At the DFT-PBEsol level, chalcopyrite cadmium tin diarsenide (+2% [110] uniaxial strain) (remark: without LO-TO splitting) shows an ω_max(Γ) of 220 cm^-1.

At the DFT-PBEsol level, Ca2MgNBi [#123] shows a ΘD (elastic) of 378.4 K.

According to DFT-HSE06, CuPt-ordered Ga0.5Al0.5As [#160] has a computed band gap Eg of 1.7 eV.

At the DFT-r2SCAN level, IrPt2Al3 [#65] (with the lattice vectors of IrCu2Al3) shows a DOS near EF (about ±0.2 eV) of 0.417 states/eV per atom, an unscreened plasma energy averaged over polarisation directions of 6.209 eV and a direction-averaged ρλ of 9.820 10⁻¹⁶ Ω m².